Simulation summary

Q: What does r2SCAN+rVV10 give for triclinic C₁₂H₄₄Cl₆N₆O₄ in P-1?
A: The mean Bader charge (C) is 0.27 e, the mean Bader charge (H) is 0.30 e, the mean Bader charge (O) is -1.25 e, the mean Bader charge (N) is -1.12 e and the mean Bader charge (Cl) is -0.76 e.